C4H6CaN6O8P2 [P21/c] by r2SCAN+rVV10 → formation energy -1.18 eV/atom
Ti-Nb-Mn compound Ti3NbMn [C2/m] by r²SCAN → formation energy 0.03 eV/atom
LaY2Al [Amm2] by r²SCAN → formation energy -0.20 eV/atom
calcium gallium aluminum oxide (Ca2GaAlO5) [Cmc21] by r²SCAN → formation energy -2.91 eV/atom
SrCdP4O12 [P21/c] by r²SCAN → formation energy -2.46 eV/atom
cesium silver erbium chloride (Cs2AgErCl6) [Fm-3m] by r2SCAN+rVV10 → formation energy -2.24 eV/atom
Y-Cu-Bi compound Y5CuBi3 [P-62m] by r2SCAN+rVV10 → formation energy -0.79 eV/atom
C5H9NO4 [Ibam] by r2SCAN+rVV10 → formation energy -0.59 eV/atom
ytterbium palladium germanide (Yb2Pd3Ge5) [Ibam] by r²SCAN → formation energy -0.66 eV/atom
Sc-Cu-Ag compound Sc4CuAg [F-43m] by r²SCAN → formation energy -0.20 eV/atom
Sc-Mg compound Sc2Mg [P-3m1] by r²SCAN → formation energy 0.01 eV/atom
TlAl3(BO3)4 [R32] by r²SCAN → formation energy -2.66 eV/atom
ferrous hydroxychloride [C2/m] by r2SCAN+U → formation energy -1.29 eV/atom
potassium tantalum niobium oxide (K2TaNbO6) [P4mm] by r²SCAN → formation energy -2.85 eV/atom
LaY14Sc [P4/mmm] by r²SCAN → formation energy 0.08 eV/atom
calcium silver antimonide (CaAg3Sb2) [Immm] by r²SCAN → formation energy -0.32 eV/atom
sodium silver zinc chloride (NaAgZnCl4) [Imma] by r²SCAN → formation energy -1.37 eV/atom
Zr2Co2Ir2ZnAl [P-4m2] by r²SCAN → formation energy -0.66 eV/atom
Zr-In-Al compound ZrIn2Al [I4/mmm] by r²SCAN → formation energy -0.35 eV/atom
PdSc6Se3S2 [C2/m] by r²SCAN → formation energy -1.73 eV/atom
lanthanum iridium germanide (La4Ir2Ge) [I-42d] by r²SCAN → formation energy -0.77 eV/atom
lanthanum rhodium iridium germanide (LaRhIrGe2) [I-4m2] by r²SCAN → formation energy -0.92 eV/atom
Sr-In-Ga compound Sr3In2Ga3 [Cmcm] by r²SCAN → formation energy -0.55 eV/atom
Pd2SBr2 [I41/amd] by r2SCAN+rVV10 → formation energy -0.37 eV/atom
rubidium terbium telluride (RbTbTe4) [P4/nbm] by r2SCAN+rVV10 → formation energy -1.12 eV/atom
strontium calcium rhodium oxide (SrCa2RhO5) [Immm] by r²SCAN → formation energy -2.44 eV/atom
potassium sodium hydride (K2Na3H5) [C2/m] by r²SCAN → formation energy -0.27 eV/atom
palladium tin antimonide (Pd3Sn2Sb) [Cmcm] by r²SCAN → formation energy -0.48 eV/atom
CaFe2Br8 [C2/m] by r2SCAN+U+rVV10 → formation energy -1.06 eV/atom
Sc-Co-Ga compound Sc12Co6Ga [Im-3] by r²SCAN → formation energy -0.22 eV/atom
barium lanthanum iridium oxide (BaLaIrO6) [P312] by r²SCAN → formation energy -2.01 eV/atom
Y-Zr compound Y5Zr [Amm2] by r²SCAN → formation energy 0.09 eV/atom